Calculated properties

Q: What does DFT-r2SCAN give for D022 Ni3V (I4/mmm) ((001) in-plane biaxial strain of -0.75%)?
A: The electronic density of states near the Fermi level (within about 0.2 eV) is 0.627 states/eV per atom, the ⟨v_F⟩ is 2.916 10⁵ m/s, the strain energy is 1.354 meV atom⁻¹ and the average in-plane stress (tensile positive) is -2.572 GPa.

Task: estimate the DFT-r2SCAN result for cubic Ag4LaY (F-43m).
Answer: electronic density of states near the Fermi level (within about 0.2 eV) 0.964 states/eV per atom

Q: What does r2SCAN+SOC give for tetragonal TaV5W2 (I4/mmm)?
A: The electronic density of states near the Fermi level (within about 0.2 eV) is 1.324 states/eV per atom.

Q: What does MS0 give for ε-Au3In ((001) in-plane biaxial strain of +1.5%)?
A: The electronic density of states near the Fermi level (within about 0.2 eV) is 0.312 states/eV per atom and the average in-plane stress (tensile positive) is 1.507 GPa.

Task: estimate the DFT-r2SCAN result for HfIr3 (Pm-3m) (+2.25% shear strain between [001] and [110]).
Answer: electronic density of states near the Fermi level (within about 0.2 eV) 0.665 states/eV per atom, ⟨v_F⟩ 5.058 10⁵ m/s, strain energy 5.421 meV atom⁻¹ and shear stress component 5.014 GPa

Task: estimate the DFT-HSE06 result for orthorhombic C2Ge5Sn (Cmm2) (at p = 6 GPa) (remark: doubtful: the cell's symmetry or starting geometry may have kept it from a lower structure).
Answer: electronic density of states near the Fermi level (within about 0.2 eV) 0.168 states/eV per atom

Q: What does DFT-r2SCAN give for tetragonal Ge (I4/mmm)?
A: The electronic density of states near the Fermi level (within about 0.2 eV) is 0.440 states/eV per atom and the ⟨v_F⟩ is 16.59 10⁵ m/s.

Q: What does HISS give for rhombohedral CGe6Si (R3m) (ε_[0001] = +1%, uniaxial)?
A: The electronic density of states near the Fermi level (within about 0.2 eV) is 0.039 states/eV per atom, the strain energy is 1.350 meV atom⁻¹ and the stress along the uniaxial loading direction (positive for tension) is 2.194 GPa.

Q: What does r2SCAN+SOC give for ScSnTe (P4/nmm) (at 4 GPa)?
A: The electronic density of states near the Fermi level (within about 0.2 eV) is 0.453 states/eV per atom.

Task: estimate the DFT-PBEsol result for tetragonal GeP2Sn (I-42d).
Answer: electronic density of states near the Fermi level (within about 0.2 eV) 0.287 states/eV per atom

Q: What does DFT (LDA) give for Sc4Zn3Mg (R-3m) (on the lattice of Sc4Zn3Al)?
A: The electronic density of states near the Fermi level (within about 0.2 eV) is 1.010 states/eV per atom.

Task: estimate the DFT-HSE06 result for A15 IrMo3.
Answer: electronic density of states near the Fermi level (within about 0.2 eV) 0.811 states/eV per atom

Q: What does DFT-r2SCAN give for tetragonal EuSi2 (I4/mmm)?
A: The electronic density of states near the Fermi level (within about 0.2 eV) is 1.385 states/eV per atom, the ⟨v_F⟩ is 2.019 10⁵ m/s, the electron spin polarization in an energy window around E_F is 72.67 % and the maximum atom-resolved spin moment is 6.683 μB.

Q: What does rSCAN give for trigonal F6LiSrZn (P312) ((0001) in-plane biaxial strain of -0.75%)?
A: The electronic density of states near the Fermi level (within about 0.2 eV) is 1.031 states/eV per atom.

Q: What does DFT-PBEsol give for orthorhombic AgCdSr2 (Amm2)?
A: The electronic density of states near the Fermi level (within about 0.2 eV) is 0.681 states/eV per atom, the ⟨v_F⟩ is 4.315 10⁵ m/s, the Voigt–Reuss–Hill shear modulus is 12.44 GPa, the E_Hill is 32.60 GPa, the Poisson's ratio (Hill) is 0.310 and the longitudinal wave velocity of the polycrystalline aggregate is 2.977 km s⁻¹.

Q: What does LDA (VWN) give for rhombohedral Ag2Cu3 (R-3m)?
A: The electronic density of states near the Fermi level (within about 0.2 eV) is 0.279 states/eV per atom.

Q: What does r2SCAN+D3(BJ)-ATM give for orthorhombic CaIn4La (Imm2) (ε_[100] = -2%, uniaxial)?
A: The electronic density of states near the Fermi level (within about 0.2 eV) is 0.491 states/eV per atom, the strain energy is 2.655 meV atom⁻¹ and the stress along the uniaxial loading direction (positive for tension) is -1.545 GPa.

Q: What does DFT (LDA) give for CaPt3Ga4 (P4/mmm) (on the lattice of SrPt3Ga4)?
A: The electronic density of states near the Fermi level (within about 0.2 eV) is 0.428 states/eV per atom.

Task: estimate the rev-vdW-DF2 result for cubic CuLi2Sn (F-43m).
Answer: electronic density of states near the Fermi level (within about 0.2 eV) 0.251 states/eV per atom and ⟨v_F⟩ 10.19 10⁵ m/s

Task: estimate the rMS-RPBEl result for cubic BaNbO3 (at p = 5 GPa).
Answer: electronic density of states near the Fermi level (within about 0.2 eV) 0.242 states/eV per atom

Q: What does DFT-PBEsol give for W2GaC (P63/mmc) (at 1.5 GPa)?
A: The electronic density of states near the Fermi level (within about 0.2 eV) is 0.526 states/eV per atom.

Task: estimate the HSEsol+SOC result for cubic LaRu (Pm-3m) (with the lattice vectors of YRu).
Answer: electronic density of states near the Fermi level (within about 0.2 eV) 0.530 states/eV per atom and ⟨v_F⟩ 7.677 10⁵ m/s

Task: estimate the DFT-r2SCAN result for tetragonal AgAu2In (I-4m2).
Answer: electronic density of states near the Fermi level (within about 0.2 eV) 0.278 states/eV per atom, ⟨v_F⟩ 11.54 10⁵ m/s, isotropically averaged Drude plasma energy 7.648 eV, Drude plasma frequency for light polarized in the basal plane 7.991 eV, unscreened plasma frequency along c 6.910 eV and ρ_0λ averaged over transport directions 10.84 10⁻¹⁶ Ω m²

Q: What does DFT (LDA) give for trigonal Mo2N4TaW (P-3m1) (at p = 12 GPa)?
A: The electronic density of states near the Fermi level (within about 0.2 eV) is 0.314 states/eV per atom.

Q: What does vdW-DF-cx give for ScZrN2 (R-3m)?
A: The electronic density of states near the Fermi level (within about 0.2 eV) is 0.248 states/eV per atom and the ⟨v_F⟩ is 7.946 10⁵ m/s.

Task: estimate the DFT-HSE06 result for BaMg2Cu2 (I4/mmm) (+0.75% uniaxial strain along [001]).
Answer: electronic density of states near the Fermi level (within about 0.2 eV) 0.461 states/eV per atom, strain energy 0.061 meV atom⁻¹ and stress along the uniaxial loading direction (positive for tension) 0.211 GPa

Q: What does r2SCAN+SOC give for tetragonal CaLiSb (I4/mmm)?
A: The electronic density of states near the Fermi level (within about 0.2 eV) is 0.140 states/eV per atom.

Task: estimate the DFT (LDA) result for hexagonal C2SbSc4Sn (P-6m2).
Answer: electronic density of states near the Fermi level (within about 0.2 eV) 0.362 states/eV per atom

Q: What does DFT-PBEsol give for Rh2PtNiAl4 (R-3m)?
A: The electronic density of states near the Fermi level (within about 0.2 eV) is 0.580 states/eV per atom.

Task: estimate the DFT-r2SCAN result for cubic Pd3Ru (Pm-3m).
Answer: electronic density of states near the Fermi level (within about 0.2 eV) 1.454 states/eV per atom, ⟨v_F⟩ 3.483 10⁵ m/s, isotropically averaged Drude plasma energy 7.490 eV and ρ_0λ averaged over transport directions 4.557 10⁻¹⁶ Ω m²

Q: What does DFT-PBEsol give for Sr2Au2GeSi (P4mm)?
A: The electronic density of states near the Fermi level (within about 0.2 eV) is 0.573 states/eV per atom, the Voigt–Reuss–Hill shear modulus is 24.15 GPa, the E_Hill is 62.64 GPa, the elastic stiffness coefficient c11 is 93.97 GPa, the elastic stiffness coefficient c12 is 23.00 GPa and the elastic stiffness coefficient c13 is 42.02 GPa.

Task: estimate the PBEsol+D3(BJ) result for tetragonal AuBa2CuO4 (P4/mmm) (-3% biaxial strain in (100), no Poisson relaxation).
Answer: electronic density of states near the Fermi level (within about 0.2 eV) 0.630 states/eV per atom and maximum atom-resolved spin moment 0.001 μB